Formula, Space group, System, Functional, Maximum atomic moment m_max at a rigid cleavage opening of 2.2 Å [μB], Maximum atomic moment m_max in the large-separation limit of rigid cleavage [μB]
cobalt, P63/mmc, "cleavage along a (0001) plane doped with Ta at Co sites, 4.78 Ta per nm² or 1 per 4 primitive cells of the plane, neutral cell, cut between atomic planes 1.98 Å apart", DFT-PBEsol, 1.80, 1.79